With DFT (PBE), we obtain for TaW in Cmmm a compression modulus of 247 GPa.
Calculations on NaSc2LiO4 in C2/m with SevenNet-0 (machine-learned potential) yield a compression modulus of 99 GPa.
With SevenNet-0 (machine-learned potential), we obtain for ordered Sn0.125Si0.875 in P-4m2 a compression modulus of 78 GPa.
Calculations on TiZrNbO6 in P3m1 with SevenNet-0 (machine-learned potential) yield a compression modulus of 211 GPa.
With PET-OMat-S (machine-learned potential), we obtain for HgZnS2 in P3m1 a compression modulus of 58 GPa.
With MACE-MPA-0 (machine-learned potential), we obtain for SnRuSr2O6 in P4/mmm a compression modulus of 152 GPa.
Calculations on L12 AuPd3 with DFT (PBE) yield a compression modulus of 162 GPa.
With MACE-MPA-0 (machine-learned potential), we obtain for Zr5C2O3 in R-3m a compression modulus of 224 GPa.
Calculations on InBNSb in P3m1 with PET-OMat-S (machine-learned potential) yield a compression modulus of 81 GPa.
Calculations on PbGeSi2O8 in C2 with SevenNet-0 (machine-learned potential) yield a compression modulus of 14 GPa.
With SevenNet-0 (machine-learned potential), we obtain for InAlO3 in R32 a compression modulus of 179 GPa.
With PET-OMat-S (machine-learned potential), we obtain for ordered InCl0.5Br0.5 in R-3m a compression modulus of 17 GPa.
With PET-OMat-S (machine-learned potential), we obtain for AlSc2YN4 in I4/mmm a compression modulus of 185 GPa.
Calculations on ordered In0.5Al1.5O3 in R-3 with SevenNet-l3i5 (machine-learned potential) yield a compression modulus of 170 GPa.
With DFT (PBEsol), we obtain for anti-Ruddlesden-Popper Sr4Sb2O a compression modulus of 45 GPa.
With PET-OMat-S (machine-learned potential), we obtain for Ni5PdFeMn in Pmm2 a compression modulus of 165 GPa.
Calculations on Au4NBr in I-4m2 with PET-MAD-S 1.6 (machine-learned potential) yield a compression modulus of 92 GPa.
With DFT (PBEsol), we obtain for TaHfC2 in P-4m2 a compression modulus of 203 GPa.
With Stillinger-Weber (force field), we obtain for Hg6S3Se2Te in Cm a compression modulus of 57 GPa.
Calculations on MgHgTe2 in P4/mmm with MACE-MPA-0 (machine-learned potential) yield a compression modulus of 41 GPa.
Calculations on Ni5PtMn2 in Pmmm with PET-OMat-S (machine-learned potential) yield a compression modulus of 175 GPa.
Calculations on WMo3S6Se2 in Cm with PET-OMAD-S+D3(BJ) (machine-learned potential) yield a compression modulus of 78 GPa.
With SevenNet-l3i5 (machine-learned potential), we obtain for ReFe2 in P6_3/mmc a compression modulus of 263 GPa.
Calculations on Al4CdMgO8 in F-43m with SevenNet-l3i5 (machine-learned potential) yield a compression modulus of 183 GPa.